Calculated properties

HSE06+D3(BJ) run on trigonal Sn2PtS3Se3 in P3m1, #156, -2.4% uniaxial strain along [0001] finished: calculated energy band gap = 0.66 eV
GGA-PBEsol run on tetragonal Mg8Cu2AlZn in P422, #89, +1% uniaxial strain along [001] finished: lowest optical phonon frequency at Γ (imaginary shown as negative) = 100.7 cm⁻¹
HSE run on monoclinic Mg3Zn3S2Te3Se in Cm, #8, +1% uniaxial strain along [010] finished: calculated energy band gap = 2.49 eV
LDA run on tetragonal LaYSn2 in P4/mmm, #123 (remark: doubtful) finished: mean Fermi velocity ⟨vF⟩ = 2.912 10⁵ m/s
rVV10 run on SnPbSeTe in P4/nmm finished: mean atomic volume = 32.1 Å3/atom
r²SCAN run on hexagonal HfNi2Ge in P63/mmc, #194 finished: DOS near EF (about ±0.2 eV) = 0.654 states/eV per atom
LDA run on TiIr3O8 in R-3 finished: mean atomic volume = 9.5 Å3/atom
CHGNet 0.3.0 (machine-learned potential) run on monoclinic Fe2Sb2O7 in C2/m, #12, on the lattice of Fe2As2O7 (remark: doubtful: it relaxed to a cell whose proportions differ from the given one's by over 8%) finished: lowest optical phonon frequency at Γ (imaginary shown as negative) = 48.08 cm⁻¹
GGA-PBEsol run on cubic palladium monogermanide in P213, #198, at 15 GPa finished: DOS near EF (about ±0.2 eV) = 0.304 states/eV per atom
GGA-PBEsol run on LaAuO in P4/nmm (remark: without LO-TO splitting) finished: highest phonon wavenumber at q = 0 (without LO–TO splitting) = 446 cm⁻¹
HSEsol run on tetragonal Ga2PBi in I-42d, #122 finished: calculated energy band gap = 0.60 eV
r2SCAN+D3(BJ)-ATM run on alpha-PbO2-type germanium oxide in Pbcn, #60, +1.5% shear strain between [010] and [100] finished: strain energy Es = 1.152 meV atom⁻¹, shear component of the stress tensor = 2.708 GPa